## TiV2NbO8 (P2/m), 7.5 GPa
LAK results
magnetic moment per atom: 0.25 μB per atom

## MnPd4Pt (C2/m), +3% biaxial strain parallel to (001), zero out-of-plane strain
mTASK results
magnetic moment per atom: 0.00 μB per atom

## V4CoNi3Si4 (Pmm2)
vdW-DF-C09 results
near-Fermi-level density of states (DOS, window half-width ≈ 0.4 eV): 0.655 states/eV per atom

## Zr3AlTe (Cmcm)
PET-OMAD-S (machine-learned potential) results
wavenumber of the lowest-lying optical phonon at the Brillouin zone centre (negative if imaginary): 29.52 cm^-1

## HfSnPt2S8 (C2/m)
rev-vdW-DF2 results
formation energy from the elements: -0.76 eV per atom

## ordered Hf1.5Ti0.5Cu (Amm2)
rMS-RPBEl results
remark: doubtful: it includes the strain energy of another functional's geometry
formation energy from the elements: -0.15 eV per atom

## Cu3AsTe4 (Pmn21)
PET-MAD-S 1.6 (machine-learned potential) results
formation energy from the elements: -0.06 eV per atom

## ZrNbPd2Si4 (Pm)
WC results
formation energy from the elements: -0.51 eV per atom

## WFeIr6 (P4/mmm)
DFT-LDA results
near-Fermi-level density of states (DOS, window half-width ≈ 0.4 eV): 0.755 states/eV per atom
largest atomic spin magnetic moment: 2.679 Bohr magnetons

## PbGe2Br6 (C2/m)
r2SCAN+rVV10 results
me*: 0.42 m_e

## Ca3MgW4O16 (C2)
hybrid DFT (HSE06) results
theoretical band gap: 4.90 eV

## ordered Hg0.4Zn0.6Se (R3m)
hybrid DFT (HSE06) results
remark: doubtful: it includes the strain energy of another functional's geometry
formation energy from the elements: -0.62 eV per atom

## Mg12Zn2In3Ga (P-6), +3% biaxial strain in the (10-10) plane, other dimensions held
PET-OMat-S (machine-learned potential) results
strain energy per atom: 10.82 meV/atom
average in-plane normal stress (+ tensile, − compressive): 2.497 GPa

## MnCo2In3 (P4/mmm)
DFT (PBEsol) results
crystal density: 9.425 g/cc
average distance from each atom to its closest neighbor: 2.685 Å
a: 3.017 Å
cell parameter along the c axis: 10.01 Å
mean distance between the In site and its first-shell neighbors: 2.856 Å

## La2Sc4As2S (Cm)
BEEF-vdW results
remark: doubtful: it includes the strain energy of another functional's geometry
formation energy from the elements: -0.99 eV per atom

## TaRuFeIn (F-43m)
DFT (r2SCAN) results
a: 6.219 Å
crystal density: 12.50 g/cc
average distance from each atom to its closest neighbor: 2.693 Å

## Be3Zn3Se4Te2 (P3m1)
hybrid DFT (HSE06) results
theoretical band gap: 1.99 eV

## AlBiSe (Pnma)
DFT (r2SCAN) results
crystal density: 6.027 g/cc
average distance from each atom to its closest neighbor: 2.553 Å
a: 16.42 Å
cell length b: 4.008 Å
cell parameter along the c axis: 5.275 Å
Se-site bond length averaged over the 3 nearest neighbours: 2.478 Å

## TiNi5 (Cmmm), -0.75% biaxial strain in the (001) plane
DFT (r2SCAN) results
near-Fermi-level density of states (DOS, window half-width ≈ 0.2 eV): 1.004 states/eV per atom
strain energy per atom: 0.971 meV/atom
average in-plane normal stress (+ tensile, − compressive): -1.959 GPa

## C8H6BrN (P-1)
rVV10 results
theoretical band gap: 3.21 eV

## ordered GeSe0.25Te0.75 (Pm), 2 GPa
evGW0@r2SCAN results
theoretical band gap: 0.25 eV

## Fe6PtPd (Cm)
hybrid DFT (HSE06) results
remark: doubtful: it includes the strain energy of another functional's geometry
energy relative to the P4/mmm ordering: 2.988 meV/atom

## sodium tetraselenoantimonate (I-43m), same cell size and shape as Na3SbS4
DFT (PBEsol) results
remark: doubtful
static dielectric constant: 12.3

## NbW4CrN6 (P-6m2), FM ordering
DFT (PBEsol) results
isotropic aggregate VS: 3.674 km s⁻¹
elastic-constant Debye temperature TD: 569.0 K